First-principles data

BaVAs2O8 [P2_1/c] by r2SCAN+U → frequency of the highest phonon mode 1048 cm-1, DOS-weighted average phonon frequency ωav 394 cm-1, equivalent Debye temperature for the first phonon frequency moment 755 K, largest frequency gap in the phonon band structure 136 cm-1, zero-point vibrational energy (ZPVE) 73.2 meV per atom, constant-volume specific heat capacity at 298 K 0.468 J/(g K)
As2Te2S [P-1] by r2SCAN+rVV10 → frequency of the highest phonon mode 370 cm-1, highest zone-center longitudinal optical phonon frequency 370 cm-1, DOS-weighted average phonon frequency ωav 142 cm-1, equivalent Debye temperature for the first phonon frequency moment 272 K, largest frequency gap in the phonon band structure 79 cm-1, zero-point vibrational energy (ZPVE) 26.4 meV per atom
Na2BaTiO4 [I-42m] by DFT (r2SCAN) → frequency of the highest phonon mode 777 cm-1, highest zone-center longitudinal optical phonon frequency 777 cm-1, DOS-weighted average phonon frequency ωav 303 cm-1, equivalent Debye temperature for the first phonon frequency moment 582 K, largest frequency gap in the phonon band structure 226 cm-1, zero-point vibrational energy (ZPVE) 56.4 meV per atom
Ru2O5 [C2/m] by DFT (r2SCAN) → frequency of the highest phonon mode 845 cm-1, highest zone-center longitudinal optical phonon frequency 845 cm-1, DOS-weighted average phonon frequency ωav 399 cm-1, equivalent Debye temperature for the first phonon frequency moment 765 K, largest frequency gap in the phonon band structure 113 cm-1, zero-point vibrational energy (ZPVE) 74.2 meV per atom
Cu2O [I4_1/amd] by DFT (r2SCAN) → frequency of the highest phonon mode 662 cm-1, highest zone-center longitudinal optical phonon frequency 662 cm-1, DOS-weighted average phonon frequency ωav 242 cm-1, equivalent Debye temperature for the first phonon frequency moment 464 K, largest frequency gap in the phonon band structure 226 cm-1, zero-point vibrational energy (ZPVE) 45.0 meV per atom; vs experiment: Cu2O (Pn-3m): Debye temperature 188 K
BaCu2GeS4 [P3_121] by DFT (r2SCAN) → frequency of the highest phonon mode 401 cm-1, highest zone-center longitudinal optical phonon frequency 401 cm-1, DOS-weighted average phonon frequency ωav 188 cm-1, equivalent Debye temperature for the first phonon frequency moment 361 K, largest frequency gap in the phonon band structure 59 cm-1, zero-point vibrational energy (ZPVE) 35.0 meV per atom
Ca3Mo2O7 [Cc] by r2SCAN+U → frequency of the highest phonon mode 743 cm-1, highest zone-center longitudinal optical phonon frequency 742 cm-1, DOS-weighted average phonon frequency ωav 332 cm-1, equivalent Debye temperature for the first phonon frequency moment 637 K, largest frequency gap in the phonon band structure 31 cm-1, zero-point vibrational energy (ZPVE) 61.8 meV per atom
TiS [P63/mmc] by DFT (r2SCAN) → frequency of the highest phonon mode 381 cm-1, DOS-weighted average phonon frequency ωav 259 cm-1, equivalent Debye temperature for the first phonon frequency moment 498 K, largest frequency gap in the phonon band structure 0 cm-1, zero-point vibrational energy (ZPVE) 48.3 meV per atom, constant-volume specific heat capacity at 298 K 0.544 J/(g K)
GaHf3N2 [P63/mmc] by DFT (r2SCAN) → frequency of the highest phonon mode 546 cm-1, DOS-weighted average phonon frequency ωav 262 cm-1, equivalent Debye temperature for the first phonon frequency moment 502 K, largest frequency gap in the phonon band structure 234 cm-1, zero-point vibrational energy (ZPVE) 48.7 meV per atom, constant-volume specific heat capacity at 298 K 0.200 J/(g K)
Fe2Co [Cmmm] by DFT (r2SCAN) → frequency of the highest phonon mode 333 cm-1, DOS-weighted average phonon frequency ωav 233 cm-1, equivalent Debye temperature for the first phonon frequency moment 447 K, largest frequency gap in the phonon band structure 0 cm-1, zero-point vibrational energy (ZPVE) 43.3 meV per atom, constant-volume specific heat capacity at 298 K 0.393 J/(g K)
La2CuZnAs2O2 [P-4m2] by DFT (r2SCAN) → frequency of the highest phonon mode 528 cm-1, DOS-weighted average phonon frequency ωav 193 cm-1, equivalent Debye temperature for the first phonon frequency moment 370 K, largest frequency gap in the phonon band structure 53 cm-1, zero-point vibrational energy (ZPVE) 35.9 meV per atom, constant-volume specific heat capacity at 298 K 0.309 J/(g K)
RaN2 [C2/c] by DFT (r2SCAN) → frequency of the highest phonon mode 1538 cm-1, DOS-weighted average phonon frequency ωav 332 cm-1, equivalent Debye temperature for the first phonon frequency moment 637 K, largest frequency gap in the phonon band structure 1024 cm-1, zero-point vibrational energy (ZPVE) 61.8 meV per atom, constant-volume specific heat capacity at 298 K 0.241 J/(g K)
montroydite (HgO) [Pnma] by r2SCAN+rVV10 → frequency of the highest phonon mode 664 cm-1, highest zone-center longitudinal optical phonon frequency 664 cm-1, DOS-weighted average phonon frequency ωav 235 cm-1, equivalent Debye temperature for the first phonon frequency moment 451 K, largest frequency gap in the phonon band structure 58 cm-1, zero-point vibrational energy (ZPVE) 43.8 meV per atom
BiPtTeO6 [P-31c] by DFT (r2SCAN) (remark: has imaginary modes; may be too low, without LO-TO splitting) → frequency of the highest phonon mode 608 cm-1
ice XI (H2O) by r2SCAN+rVV10 → frequency of the highest phonon mode 3401 cm-1, highest zone-center longitudinal optical phonon frequency 3401 cm-1, DOS-weighted average phonon frequency ωav 1265 cm-1, equivalent Debye temperature for the first phonon frequency moment 2428 K, largest frequency gap in the phonon band structure 1347 cm-1, zero-point vibrational energy (ZPVE) 235.3 meV per atom; vs experiment: H2O (ice, P63/mmc): Debye temperature 220 K (calorimetric, specific heat Debye fit)
Ta8W [I4/mmm] by DFT (r2SCAN) → frequency of the highest phonon mode 174 cm-1, DOS-weighted average phonon frequency ωav 125 cm-1, equivalent Debye temperature for the first phonon frequency moment 240 K, largest frequency gap in the phonon band structure 0 cm-1, zero-point vibrational energy (ZPVE) 23.2 meV per atom, constant-volume specific heat capacity at 298 K 0.133 J/(g K)
K2MoO2S2 [C2/c] by r2SCAN+rVV10 → frequency of the highest phonon mode 909 cm-1, highest zone-center longitudinal optical phonon frequency 909 cm-1, DOS-weighted average phonon frequency ωav 253 cm-1, equivalent Debye temperature for the first phonon frequency moment 486 K, largest frequency gap in the phonon band structure 339 cm-1, zero-point vibrational energy (ZPVE) 47.1 meV per atom
Cs2IrBr4Cl2 [I4/mmm] by r2SCAN+rVV10 (remark: may be too low, without LO-TO splitting) → frequency of the highest phonon mode 303 cm-1
C6H11O5N [P1] by r2SCAN+rVV10 → frequency of the highest phonon mode 3462 cm-1, highest zone-center longitudinal optical phonon frequency 3462 cm-1
YSc3(BO3)4 [P-1] by DFT (r2SCAN) → frequency of the highest phonon mode 1382 cm-1, highest zone-center longitudinal optical phonon frequency 1382 cm-1, DOS-weighted average phonon frequency ωav 526 cm-1, equivalent Debye temperature for the first phonon frequency moment 1010 K, largest frequency gap in the phonon band structure 256 cm-1, zero-point vibrational energy (ZPVE) 97.9 meV per atom
CaCuO2 [Cmmm] by DFT (r2SCAN) (remark: has imaginary modes; may be too low, without LO-TO splitting) → frequency of the highest phonon mode 580 cm-1
pyrite-type PdN2 by DFT (r2SCAN) (remark: may be too low, without LO-TO splitting) → frequency of the highest phonon mode 1508 cm-1
FrWF6 [C2/c] by r2SCAN+U → frequency of the highest phonon mode 684 cm-1
AgInZrS4 [Imma] by DFT (r2SCAN) → frequency of the highest phonon mode 356 cm-1, DOS-weighted average phonon frequency ωav 182 cm-1, equivalent Debye temperature for the first phonon frequency moment 349 K, largest frequency gap in the phonon band structure 0 cm-1, zero-point vibrational energy (ZPVE) 33.8 meV per atom, constant-volume specific heat capacity at 298 K 0.365 J/(g K)